[r2SCAN + spin-orbit coupling] ZnAuF5 [P-1], electrons: Seebeck coefficient at 300 K (doping 1e+18 per cm³) = -692 μV/K, Seebeck coefficient at 300 K (doping 1e+19 per cm³) = -494 μV/K, Seebeck coefficient at 300 K (doping 1e+20 per cm³) = -299 μV/K, Seebeck coefficient at 300 K (doping 1e+21 per cm³) = -127 μV/K
[DFT (r2SCAN)] MgZn3F8 [Cm]: nearest neighbours (Mg–F) = 1.88 Å, nearest neighbours (Zn–F) = 1.89 Å